{"compound": "bare (111)-oriented Al", "system": "band of the Al-Cl stretch of Cl bonded to Al (one mode per cell) at the reacting site after the step MoCl4* → MoCl3* + Cl* (earlier: MoCl5 dissociates at its bond to Cl), cell covering 1.1 square nanometres", "method": "rev-vdW-DF2", "remark": "such values missed their lab check in r2SCAN+rVV10; the product may have lower forms", "harmonic vibrational frequency [1/cm]": 497}
{"compound": "bare (111)-oriented Ir", "system": "band of the C-H stretch of CH3 bonded to N (the highest in wavenumber of 3 such; 2 modes per cell) at the reacting site before the step NMe2* + H* → HNMe2 (earlier: HNMe2 dissociates at a bond to H), cell covering 1.0 square nanometres", "method": "GGA-PBEsol", "remark": "not checked against measurements", "surface-normal component of the infrared intensity per cell [km/mol]": 25}
{"compound": "F-terminated m-HfO₂(-111) (18.3 F nm⁻²)", "system": "reaction Hf(hfac)3* + F* + Hhfac(g) → Hf(hfac)4* + HF(g) at a top Hf atom (originally bonded to 6 F; already out on the surface, 6.3 Å from its lattice site), restructured surface, 1.31 nm² supercell", "method": "rev-vdW-DF2//r2SCAN+rVV10", "remark": "not checked against measurements; crowded by its periodic images; the surface has many rebuilt forms, and lower ones may exist; the surface is metastable, as it has a lower form", "reaction energy of the ligand's uptake [eV]": 0.34}
{"compound": "stibnite antimony trisulfide", "system": "Naᵢ, at the chemical-potential limit giving the lowest formation energy, Δμ(Na) = -2.19 eV (elemental reference)", "method": "r2SCAN+rVV10 with HSE06 band edges", "remark": "a lower state may be missing; not checked against measurements", "E_f(q = +1, E_F = E_VBM) [eV]": -0.04, "E_form (E_F at midgap) [eV]": 0.87}
{"compound": "amorphous InGaZnO_x (In/Ga/Zn molar ratio 4/2/3)", "system": "Zn atom (bonded to 4 O; 3.22 Å from the defect) at an O vacancy (charge +2; the missing O was bonded to 4 In; nearest metals In at 2.3 Å, In at 2.5 Å, In at 2.6 Å, Zn at 3.2 Å and In at 3.4 Å)", "method": "r²SCAN", "remark": "not checked against measurements; a learned potential made the glass; without the cell's charged background, about 0.2 eV higher per unit of positive charge; with the core hole its sign may differ", "initial-state ΔBE(Zn 1s) vs. the Zn mean in the defect-free film [eV]": -0.03, "initial-state Zn 1s core-level shift (CLS) from the same atom's binding energy in the pristine structure [eV]": -0.01}
{"compound": "gas-phase dissociative ionization e⁻ + BMe3(OMe2) → BMe2(OMe2) + CH3⁺ + 2 e⁻", "method": "ωB97M-V//ωB97X-D3(BJ)", "remark": "not checked against measurements", "thermochemical threshold at 0 K [eV]": 14.05}
{"compound": "4H-SiC with SiO₂ films on its polar faces (model 4)", "system": "added F atom (bonded to 1 H at 0.94 Å; 1.7 Å into the amorphous SiO2 from the interface at the Si face (0001) of 4H-SiC) at a regular C-C bond with added F (charge +1; 0.2 Å into the 4H-SiC from the interface at the Si face (0001) of 4H-SiC) in a stack", "method": "HSE06", "remark": "one small model of the interface; the passivant doesn't stay bonded at the defect; a bond of the stack has broken; the named bond stays whole, and another breaks", "ground-state intrinsic atomic orbital (IAO) charge on the fluorine atom [e]": -0.51}
{"compound": "amorphous InGaZnO_x (In/Ga/Zn molar ratio 1/4/1)", "system": "O atom (bonded to 3 Ga at 1.86 to 2.07 Å), pristine, quenched model 4", "method": "LAK on r2SCAN geometries", "remark": "such values missed their lab check; a learned potential made the glass", "nuclear quadrupole coupling constant C_Q of ¹⁷O [MHz]": 5.43}
{"compound": "reaction HfCp2Cl2* + H* → HfCp2Cl* + HCl* on Si-terminated HfSi(210) (axes b < c < a)", "method": "harmonic transition-state theory on r2SCAN+rVV10//rev-vdW-DF2", "remark": "the same calculation in rev-vdW-DF2 missed its lab check on barriers; freeing the products takes more than this barrier; no saddle, and the path may rise further; a reactant or product has no intact minimum", "log10 of the forward rate constant in s⁻¹ at 200 °C, per site at unit coverages": -4.5, "log10 of the forward rate constant in s⁻¹ at 300 °C, per site at unit coverages": -1.3, "log10 of the forward rate constant in s⁻¹ at 400 °C, per site at unit coverages": 0.9}
{"compound": "cubic platinum dialuminide", "space_group": "Fm-3m", "system": "solute Hf atoms, chemical potentials bounded by the elemental phases or spontaneous vacancy formation, competing compounds not considered", "method": "RPBE on r2SCAN geometries", "remark": "the same calculation in r2SCAN missed its lab check", "equilibrium E_a for Al-vacancy-assisted diffusion from the ground-state site, Pt-rich [eV]": 1.59, "equilibrium activation energy Q for diffusion via Al vacancies in the Al-rich limit, measured from its lowest-energy site [eV]": 2.91}
{"compound": "monoclinic zirconia", "space_group": "P2₁/c", "system": "La_{Zr}–La_{Zr} complex, charge -1, spin 1/2, about C1 symmetry, nucleus: La with 7 O at 2.21 to 2.54 Å, part of the defect, 2.54 Å from the atom with the most spin", "method": "HSE06", "remark": "this charge is never the stable one; the isotropic part lacks core polarization", "smallest-magnitude principal value of the ¹³⁹La hyperfine tensor [MHz]": 6.63, "intermediate-magnitude principal value of the ¹³⁹La hyperfine tensor [MHz]": 7.24, "principal ¹³⁹La hyperfine coupling of largest magnitude [MHz]": 48.8}
{"compound": "Au(111) (clean surface)", "system": "ordered monolayer of the carboxylic acid C11H5F17O2 (R-COOH → RCOO* + ½ H2, R = 1H,1H,2H,2H-perfluorodecyl)", "method": "rev-vdW-DF2", "remark": "this kind of calculation missed its lab check; without the herringbone reconstruction", "surface coverage that minimizes the energy per molecule (out of 2.29, 2.75 and 3.43) [molecules/nm²]": 3.43}
{"compound": "a-InZnO (In:Zn = 1:2)", "system": "O atom (bonded to 2 In and 1 Zn; to 2 In and 2 Zn without the defect; 2.85 Å from the defect) at interstitial H (charge -1; as H on metal; nearest metals Zn at 1.8 Å, In at 1.9 Å, In at 2.3 Å, Zn at 2.8 Å and Zn at 3.2 Å)", "method": "HSE06 on r2SCAN geometries", "remark": "such values missed their lab check; a learned potential made the glass; usually not the lowest form at this charge; includes a lasting rearrangement of the glass", "nuclear quadrupole coupling constant C_Q of ¹⁷O [MHz]": 4.39}
{"compound": "monoclinic HfO₂(001) film on an amorphous SiO₂ substrate", "system": "Si atom (bonded to 4 O at 1.59 to 1.81 Å; 3.5 Å from the defect's centre; 1.8 Å into the amorphous SiO2 from the interface) at an O vacancy with added 2 H (charge +4; 0.5 Å into the amorphous SiO2 from the interface) in a stack", "method": "HSE06", "remark": "one small model of the interface; atoms move off their sites; the passivant doesn't stay bonded at the defect", "ground-state intrinsic atomic orbital (IAO) charge on the silicon atom [e]": 1.78}
{"compound": "amorphous Ga-Zn oxide (Ga:Zn = 1:5)", "system": "O atom (bonded to 4 Zn at 1.93 to 2.03 Å), defect-free, quenched sample 4", "method": "r2SCAN with semicore states", "remark": "such values missed their lab check; a learned potential made the glass; the sign means little, as η is near 1", "nuclear quadrupole coupling constant C_Q of ¹⁷O [MHz]": 1.83}
{"compound": "bixbyite yttrium oxide", "system": "Al_{Y}–F_{O} complex, charge -1, C1 symmetry, local vibrational mode: the highest of 2", "method": "r²SCAN", "remark": "the structure may be metastable in r2SCAN", "modal KE fraction (O neighbour, 1.82 Å from defect Al)": 0.22, "fraction of the mode's kinetic energy localized on the defect's Al atom": 0.21, "modal KE fraction (O neighbour, 1.83 Å from defect Al)": 0.18, "fractional contribution to the mode kinetic energy from an O atom in the neighbourhood of the defect": 0.05, "modal KE fraction (O neighbour, 1.86 Å from defect Al)": 0.02, "angle between ⟨110⟩ and the displacement of the defect Al atom [degrees]": 10}
{"compound": "monoclinic Al₇BN₈", "space_group": "Cm", "system": "Sc_{Al}, chemically ordered alloy, 4b site, 4 N neighbors, mean bond length 1.90 Å", "method": "G₀W₀@r2SCAN + r2SCAN relaxation energies", "remark": "less sure for a partly filled d or f shell; a charge may not be stable; the carriers may be the host's own; the host's gap may be too narrow; not converged with the cell's size; not checked against measurements", "(2-/-) thermodynamic transition level above the valence band edge [eV]": 5.12}
{"compound": "adsorbate-free Pd (111) facet", "system": "surface Pd atom (bonded to H and 9 Pd; level with the adsorbate-free surface's top heavy atom; one of 6 alike) beside reacted trisilylamine (split into H6NSi3 (on Pd) and 3 × H (on Pd)), areal coverage of 0.95 per square nanometer", "method": "r2SCAN on r2SCAN+rVV10 geometries", "remark": "other products may be lower", "Bader effective charge of palladium in the ground state [e]": 0.00, "Bader charge of Pd with the core hole (hole charge included) [e]": 0.19}
{"compound": "bare (001) face of tetragonal W₂N adopting the β-Mo₂N structure", "system": "ordered monolayer of the amine C8H19N (R-NH2 → RNH2*, R = octyl), Γ = 3.64 molecules nm⁻², 2/cell", "method": "r2SCAN+rVV10 on rev-vdW-DF2 geometries", "remark": "not checked against measurements; the uncoated surface has a lower, rebuilt form", "energy change per molecule on reaction of the gas with the uncoated surface (negative if energy is released) [eV]": -2.10}
{"compound": "cleavage of the Si–N bond in the silicon nitride model cluster Si(NHSiH₃)₂(NH₂)-NHSiH₃ by aqueous OH⁻ in the presence of N(CH₃)₄⁺", "system": "3 additional explicit water molecules, 1 M preassociated etchant, associative pathway", "method": "ωB97M-V/C-PCM//B3LYP-D4", "remark": "this method missed its lab check", "ΔG of the reactant complex vs. separated reactants (25 °C) [kJ/mol]": 24.0, "Gibbs free energy of the first transition state (Si-O bond formation) relative to the separated reactants at 25 °C [kJ/mol]": 47.3, "ΔG of the first intermediate (adduct) vs. separated reactants at 25 °C [kJ/mol]": 20.8, "G(TS2) − G(separated reactants) for H transfer at 25 °C [kJ/mol]": 52.3, "Gibbs free energy of the second intermediate (adduct) relative to the separated reactants at 25 °C [kJ/mol]": 46.6, "Gibbs free energy change from the separated reactants to the product complex at 25 °C [kJ/mol]": -28.0}
{"compound": "Ge4SeS3", "space_group": "P-1", "system": "interstitial Mo, an ordered alloy, with the pure elements as reservoirs", "method": "HSE06", "remark": "a lower state may be missing; a hybrid suits this metal reservoir poorly; not checked against measurements", "E_f(q = -2, E_F = E_VBM) [eV]": 4.76, "E_f(q = -4, E_F = E_VBM) [eV]": 7.78}
{"compound": "adsorbed C₂H₅ on Al-terminated NiAl(100)", "method": "rev-vdW-DF2", "remark": "this method missed its lab check", "formation energy ΔE_f with respect to gaseous CH₄ and H₂ [eV]": 0.42}
{"compound": "gaseous ScCp2Br", "system": "name: bromobis(cyclopentadienyl)scandium", "method": "binary-encounter-Bethe (BEB) theory on G0W0 levels//ωB97X-D3(BJ)", "remark": "not checked against measurements", "total electron ionization cross section at 70 eV [Å²]": 32.2, "total electron ionization cross section at 100 eV [Å²]": 30.9, "total electron ionization cross section at 200 eV [Å²]": 24.0, "total electron ionization cross section at 500 eV [Å²]": 13.9, "total electron ionization cross section at 1000 eV [Å²]": 8.39}
{"compound": "interstitial H in amorphous In-Sb oxide (In:Sb = 5:1)", "method": "r²SCAN", "remark": "a learned potential made the glass; not checked against measurements; the RPA puts such levels lower in energy", "standard deviation across defect sites of the +1/-1 thermodynamic transition level (non-hydride configurations excluded at charge -1) [eV]": 0.11}
{"compound": "a single H adatom on Mo(100)", "method": "GGA-PBEsol", "remark": "not checked against measurements", "atomic adsorption energy with respect to the isolated atom (negative means binding) [eV]": -3.175}
{"compound": "the gas-phase protolysis IrCl(CO)3 + (CH3)3CNH2 → Ir((CH3)3CNH)(CO)3 + HCl", "method": "ωB97X-D3(BJ)", "d(Ir-Cl) for the reacting bond of reactant 1 [Å]": 2.33, "MBO(Ir–Cl) for the reacting bond in the first reactant": 0.75, "Hirshfeld charge of Ir in the first reactant [e]": 0.00, "d(H–N) of the reacting bond in the second reactant [Å]": 1.02, "MBO of the reacting H–N bond in reactant 2": 0.99}
{"compound": "clean AlAs(001)-c(4×4)β surface", "system": "reaction Si2H6(g) → SiH3* + SiH3* (dissociative adsorption) at the two atoms of one dimer (bare As and bare As), dimer in the middle of its block, 1.28 nm² surface cell", "method": "HSE06-D3(BJ)//r2SCAN+rVV10", "remark": "r2SCAN+rVV10 missed its lab check on barriers", "reaction barrier with respect to the adsorbed initial state [eV]": 1.81, "energy of the activated complex with the isolated reactants taken as zero [eV]": 1.24, "overall barrier height, max(E_j − E_i) over all states i and later states j [eV]": 1.81}
{"compound": "net deposition reaction 5 Ti(C₆H₆)₂(gas) + 2 Si₂Cl₆(gas) + 6 H₂(gas) = Ti₅Si₄(solid) + 10 C₆H₆(gas) + 12 HCl(gas)", "method": "ωB97M(2) with measured sublimation enthalpies and rev-vdW-DF2's formation energy of the solid", "remark": "the same calculation in ωB97M-V missed its lab check", "reaction enthalpy ΔH at T = 298 K [eV]": 1.08}
{"compound": "Al3Sc", "space_group": "Pm-3m", "system": "randomly placed Hf atoms on Sc sites, 2.9 per 100 lattice sites, or 12% of the Sc sites, atoms at rest, averaged over directions", "method": "PBEsol + Kubo-Greenwood", "remark": "over 15% unsure, as the sampled cells differ; the extrapolation to zero broadening is over 20% unsure", "electrical resistivity in the T → 0 limit [uOhm cm]": 3.7, "residual electrical resistivity normalized by defect concentration [μΩ cm per % of sites]": 1.3}
{"compound": "In on Hf's site near the interface of amorphous HfO2 on amorphous InGa3Zn2O8", "system": "1.8 Å into the amorphous HfO2 from interface 1, at a site bonded to 6 O", "method": "HSE06", "remark": "one site in one model", "spin-only total magnetic moment of the supercell, charge state -1 [Bohr magnetons]": 0.00, "In–O bond length, the shortest bond of the In atom, in charge state -1 [Å]": 2.091, "IAO-based partial atomic charge on In at total charge -1 [e]": 1.14}
{"compound": "a bilayer of GaSe-type Ga2SSe (S-Ga-Ga-Se from the bottom) on HfS2 in AbC CbbC stacking", "system": "sites lettered from the bottom, anions in capitals, strained to a common lattice", "method": "optB86b-vdW", "remark": "not checked against measurements; sensitive to the choice of valence shells", "energy relative to AbC AccA stacking [meV per unit cell]": 68.92, "vertical separation between the closest atomic planes of neighboring layers [Å]": 3.600}
{"compound": "α-quartz silica", "space_group": "P3₂21", "system": "Os_{Si}, charge -1, spin 3/2, about C2 symmetry, nucleus: Os with 4 O at 1.93 to 1.94 Å, part of the defect and with the most spin", "method": "PBEsol on HSE06 geometries", "∫(ρ↑ − ρ↓) dV over the atom's Voronoi cell [electrons]": 2.117}